When TaNb6Al (I4/mmm) is calculated with isotropic Eliashberg theory in r²SCAN, the superconducting T$_c$ within the isotropic approximation to Eliashberg theory is 10.0 K.
We ran isotropic Eliashberg theory in r²SCAN on orthorhombic LaRh$_2$B$_2$ (Fddd, #70) (spin-orbit: if heavy) and found that its superconducting T$_c$ within the isotropic approximation to Eliashberg theory is 1.0 K.